Computed values

InB₃P₄ in R3m, #160 was studied in PET-OMAD-S (machine-learned potential), where its volume equals 14.4 Å³ per atom.